Calculated properties

We ran PET-OMAD-S+D3(BJ) (machine-learned potential) on ordered CdSe0.8Te0.2 (I-4m2) (remark: without LO-TO splitting) and found that its top zone-centre optical mode is 197 1/cm.
When a freestanding sheet of 3R-MoS2 (3 layers thick) is calculated with MACE-MPA-0+D3(BJ) (machine-learned potential), the energy of cleavage is 0.63 J/m2.
When a neutral N vacancy in In4P3N (P-43m) (32-atom cell, from the pure elements) is calculated with PBE, the formation enthalpy is 0.91 eV.
We ran revPBE on Si2GeO6 (C222) and found that its calculated band gap Eg is 4.85 eV.